DFT results

HSE06//r2SCAN+rVV10 predicts that the removal of one surface atom as SiH2(g) on H-passivated Si(110) slab, one H per top Si atom, with 9.6 H per square nanometre adsorbed on it (in-plane supercell area: 1.25 nm2) (remark: not checked against measurements; a rebuilt layer, which a real surface needn't reach; an upper bound) has an energy cost of removal at the easiest site found, with any ligands abstracted from the surface of 2.62 eV. ωB97X-D3(BJ) predicts that the transition state of the gas-phase reaction CoCp(CO)2 + SiCl(OSiH3)3 → CoCl(CO)2 + Si(OSiH3)3(cyclo[CHCHCHCHCH]) (singlet path; second reactant: a molecular model of a chloride; surface modeled: silica) has an imaginary frequency ν‡ (absolute value) of 72 cm⁻¹ and a Hirshfeld fragment charge (first reactant) of 0.49 e. HSE06 predicts that vacant Se site in freestanding monolayer InSe (remark: a charge is only barely stable; such values missed their lab check) has a double donor level (2+/+) above E_v of 0.10 eV, a double donor level (2+/+) below E_c of 2.17 eV, a (+2/+1) charge transition level relative to the vacuum level of -6.34 eV, an acceptor level (0/-) above E_v of 2.19 eV, an acceptor level (0/-) below E_c of 0.07 eV and a (0/-1) charge transition level relative to the vacuum level of -4.24 eV. PBE0-D3(BJ)//ωB97X-D3(BJ) predicts that the product complex of the gas-phase silylation Rh(acac)3 + SiH4 → Rh(SiH3)(acac)2 + Hacac (singlet; Hacac: acetylacetone (enol), acac: acetylacetonate) (remark: not checked against measurements) has a H − H(separated reactants) at 298 K of -42.9 kJ/mol. a collision-limit estimate on ωB97M-V//PBE0-D3(BJ) predicts that the gas-phase reaction [LiCl]2 → 2 LiCl (remark: not checked against measurements) has a log10 k_∞ (s⁻¹), upper bound, 200 °C of -6.4, a log10 k_∞ (s⁻¹), upper bound, 300 °C of -2.5 and a log10 k_∞ (s⁻¹), upper bound, 400 °C of 0.3. HSE06+rVV10 on r2SCAN+rVV10 geometries predicts that free-standing pristine monolayer h-BN, at 4% biaxial tension has a top filled electronic level, measured from the vacuum level of -6.73 eV and an energy of the lowest unoccupied state referenced to the vacuum level of -1.08 eV. r2SCAN+rVV10 predicts that wurtzite Zn₀.₆₇Mg₀.₃₃O doped with 16.7% Be on the cation sites (unstressed single-domain crystal, disorder represented by a single Zn₂₄Mg₁₆Be₈O₄₈ quasirandom cell) has a frozen-ion piezoelectric constant e33 of -0.45 C/m², an internal-strain contribution to the piezoelectric constant e33 of 1.89 C/m² and an elastic constant C33 without internal-strain relaxation of 316 GPa. r2SCAN+rVV10 gives CpH adsorbed on Ru(0001), with a quarter layer of O in hcp hollows (2×2) (0.99 intact molecules per nm²) (remark: not checked against measurements; a bond of the surface opens) a binding energy to the surface (negative if bound) of -1.49 eV. rev-vdW-DF2 predicts that Nb-covered NbSi₂(101̄2) surface with Si termination (atomic Nb adlayer) (periodic surface cell of 1.53 square nanometres) (remark: the surface itself rearranges; lies above a mixture of thinner and denser layers in rev-vdW-DF2) has a φ (coverage 2.6 nm⁻²) of 4.21 eV and a Bader net charge per adsorbed species (mean) at 2.6/nm² of 0.62 e. PBE0-D3(BJ)//ωB97X-D3(BJ) predicts that the gas-phase dissociative ionization e⁻ + acac → CH3C(O)CHCO + CH3⁺ + 2 e⁻ (parent molecule: the neutral radical of the acetylacetonato ligand) (remark: not checked against measurements) has a thermodynamic threshold energy at 0 K of 11.28 eV. HSE06 predicts that a Li interstitial in sapphire (aluminium oxide) (chemical potentials referenced to the elemental phases) (remark: a lower state may be missing; not checked against measurements) has a formation energy for E_F in the middle of the band gap of 0.12 eV, a lowest-formation-energy charge state at midgap of 1 e and a formation energy in the +1 charge state with the Fermi level at the valence band maximum of -3.94 eV. HSE06 predicts that a complex of As on the N site and a Ga vacancy in gallium(III) nitride (GaN) (charge -2, spin 1/2, about Cs symmetry, nucleus: Ga with 3 N at 1.95 to 1.97 Å and 1 As at 2.36 Å, 2.36 Å from the atom with the most spin, mean of 2 alike) (remark: the isotropic part lacks core polarization) has a gallium-69 contact hyperfine constant of 82.7 MHz and an axial hyperfine coupling constant b of ⁶⁹Ga (with A∥ = a + 2b) of 12.1 MHz. rev-vdW-DF2 on r2SCAN+rVV10 geometries gives one Fe atom on free-standing monolayer 1H-MoS₂ with O substituting both S atoms of one column (remark: the same calculation in r2SCAN+rVV10 missed its lab check) a relative energy of the permeation transition state (reference: isolated atom) of 0.84 eV and an energy relative to an adatom on the pristine sheet at the transition state for passing through of 3.13 eV. r2SCAN gives interstitial O in amorphous In-Ga oxide (In:Ga = 1:5) (at a site where it rests at charge 0 as a peroxide ion, with O bonded to Ga at 1.88 Å, In at 2.13 Å, and O bonded to Ga at 1.96 Å, Ga at 1.98 Å, Fermi level at the conduction band minimum, against ½O2) (remark: a learned potential made the glass; not checked against measurements, and a related check on crystals missed; one site in one model) an E_form, charge state 0 of 0.81 eV and an E_form, charge state -2 of -1.37 eV. transition-state theory on r2SCAN+rVV10 gives the reaction Ge-H* + SiH2Cl2 → Ge-SiH2Cl* + HCl on H-capped germanium (100)-(2×1) surface, one H on each atom of the dimers (1.28 nm² periodic slab, gas held at 10 Pa) (remark: this method missed its lab check on sticking probabilities; with estimated vibrations) a log10 of the attempt frequency for reaction from the adsorbed state in s⁻¹ at 250 °C of 12.3 and a log10 of the first-order rate constant for reaction of the adsorbed species, in s⁻¹, at 250 °C of -3.4. r2SCAN predicts that a Zn atom (bonded to 6 O; 3.95 Å from the defect) at an O vacancy (charge 0; the missing O was bonded to 2 In and 1 Ga; nearest metals Ga at 1.8 Å, In at 1.8 Å, In at 2.7 Å, Ga at 2.9 Å and Zn at 3.3 Å) in a-InGaZnO₄ at a low density of 5.53 g/cm³ (remark: not checked against measurements; a learned potential made the glass; with the core hole its sign may differ) has an initial-state zinc 1s core-electron binding energy minus its mean value in the film without defects of -0.92 eV and an initial-state chemical shift of the Zn 1s XPS binding energy from the same atom's defect-free value of -0.20 eV. optB88-vdW//r2SCAN+rVV10 predicts that the reaction O-H* + Mo(NMe2)4 → O-Mo(NMe2)3* + HNMe2 (Mo(NMe2)4 = tetrakis(dimethylamido)molybdenum) on hydroxylated monoclinic ZrO2(-111), with 4.5 bridging OH per nm² (1.33 nm² cell) (remark: r2SCAN+rVV10 missed its lab check on barriers; a lower path may exist; includes a rearrangement of the surface; its electronic state is in doubt) has a ΔE‡ (from the adsorbed state) of 0.45 eV. PBEsol on r2SCAN geometries gives the (110) SF in tungsten disilicide (WSi₂) (I4/mmm) (R = 1/4[11̄1], strain along the fault normal ε = +3%, incl. work against the constant normal stress) (remark: the same calculation in r2SCAN missed its lab check) a fault energy per unit area of 518 mJ/m². RPBE gives Al5 cluster on Ti(0001) (before reaction with the surface) (remark: the same calculation in r2SCAN+rVV10 missed its lab check; a larger cell may hold a lower, longer shape; the slab's magnetism may be an artefact) an energy of the heaped or upright form less the flat-lying form of 1.28 eV. CCSD(T)//ωB97X-D3(BJ) predicts that the gas-phase dissociative ionization e⁻ + OsO2F → OsO2⁺ + F + 2 e⁻ (remark: not checked against measurements; some of this molecule's thresholds have a large triples correction) has a thermodynamic threshold energy at 0 K of 14.82 eV. ωB97M-V//ωB97X-D3(BJ) gives the gas-phase dissociative electron attachment e⁻ + (SiMe2O)3 → C6H17O3Si3⁻ (SMILES [CH2][Si]1(C)O[Si](C)(C)O[Si](C)(C)O1) + H (parent molecule: hexamethylcyclotrisiloxane) (remark: not checked against measurements) a thermodynamic threshold energy at 0 K of 2.97 eV. ωB97M-V//ωB97X-D3(BJ) predicts that the dissociation of gas-phase GaCl₂(NH₂)⁺ into GaCl(NH₂)⁺ and Cl (remark: not checked against measurements) has a dissociation energy D_0 of 1.95 eV. ωB97M-V//ωB97X-D3(BJ) predicts that gaseous BeI (name: beryllium monoiodide) (remark: not checked against measurements) has an IE_v of 8.18 eV, a first adiabatic ionization energy of 8.11 eV, an electron affinity at the fixed neutral geometry of 1.25 eV, an adiabatic electron affinity (AEA) of 1.49 eV and a first VDE of the corresponding monoanion of 1.77 eV. r2SCAN ΔSCF on r2SCAN+rVV10 geometries predicts that a C atom (in C2F3O2; bonded to 3 F and C) of the adsorbed product of the step OH* + CF3COOH → O2CCF3* + H2O on hydroxylated MgO(111) surface with 13.1 bridging OH groups per nm² (surface coverage 1.09 nm⁻²) (remark: its lab check passed, but had no case like this; the product may have lower forms; less sure, as electrons probably drifted into a level that the hole pulls down) has a C 1s binding energy (referenced to the vacuum level of the adsorbate-free surface, calibrated to one measured line) of 295.97 eV. LAK on r2SCAN geometries gives an O atom (bonded to 1 In, 1 Ga and 1 Zn; 2.78 Å from the defect) at an O vacancy holding two H (charge 0; as two H on metals; the missing O was bonded to 2 In, 1 Ga and 1 Zn; nearest metals In at 1.8 Å, Ga at 2.1 Å, Zn at 2.4 Å, In at 2.4 Å and In at 3.4 Å) in a-In–Ga–Zn–O with cation ratio In:Ga:Zn = 2:3:1 (remark: such values missed their lab check; a learned potential made the glass) a nuclear quadrupole coupling constant C_Q of ¹⁷O of 5.26 MHz. PBE0-D3(BJ) on r2SCAN+rVV10 geometries gives one He atom in bond-switching model of amorphous SiO₂ at normal density (guest in the most stable position of one cell, its centre 3.05 Å from the nearest atom of the empty glass, nearest guest–host pair He–O at 3.06 Å) (remark: not checked against measurements; the glass is a bond-switching model) an energy of solution from the gas phase (negative if energetically favourable) of -0.05 eV. r2SCAN+rVV10 predicts that a free-standing (011) film of 8 cation layers cut from polar orthorhombic (Pca21) HfO2 (polar axis c, 1×2 cell, with 1 × (O²⁻ added on the positive face and O²⁻ taken off on the negative face) per 74 Å² cell) (remark: not checked against measurements) has a CN_eff (cation layer 1 from the polarization's positive face) of 5.2, a CN_eff (cation layer 2 from the polarization's positive face) of 6.8, a CN_eff (cation layer 3 from the polarization's positive face) of 6.9, a CN_eff (cation layer 4 from the polarization's positive face) of 6.8, a CN_eff (cation layer 5 from the polarization's positive face) of 6.8 and a CN_eff (cation layer 6 from the polarization's positive face) of 6.6. r2SCAN+rVV10 predicts that one Ga atom on free-standing monolayer GaSe with one Se vacancy in the upper face (where it lands from below) (remark: this method missed its lab check) has an atom height above the monolayer mid-plane of -4.39 Å. ωB97M-V//r2SCAN+rVV10 predicts that the reaction Zr(acac)2* + 2 F* → Zr vacancy + ZrF2(acac)2(g) at a top Zr atom (originally bonded to 6 F) on beta-ZrF₄ (100) (in-plane supercell area: 1.54 nm2) (remark: not checked against measurements; crowded by its periodic images) has an etch product desorption energy of 4.59 eV. r2SCAN predicts that an extra K atom in amorphous Si3N4 (charge +1, Fermi level at mid-gap, mean over cells' lowest sites) (remark: not checked against measurements; a learned potential made the glass; the guest binds to a flaw of the glass in some cells; the glass settled further in some cells) has a solution energy with respect to elemental bulk K of -0.66 eV and a solution energy relative to a free K atom of -1.51 eV. r2SCAN+rVV10 predicts that wurtzite AlN with Sr on 4.17% of the cation sites and Si on 4.17% of the cation sites (stress-free, one quasi-random Al44Sr2Si2N48 cell, single domain) has a frozen-ion piezoelectric constant e33 of -0.45 C/m², an internal-strain contribution to the piezoelectric constant e33 of 1.94 C/m² and an elastic constant C33 without internal-strain relaxation of 458 GPa. r2SCAN+rVV10 gives one Xe atom in phosphorus-doped oxide (PSG) with 1 P per 8 Si (Si₃₂P₄O₇₄ cell) (energetically preferred site in one glass model, centered 3 Å from the nearest atom of the unperturbed network, closest approach Xe–O at 3.21 Å, guest at rest) (remark: the glass is a bond-switching model) a Bader charge on Xe of 0.04 e, a largest atomic displacement u_max (glass atoms only) of 0.24 Å and a distortion energy of the glass matrix of 0.05 eV.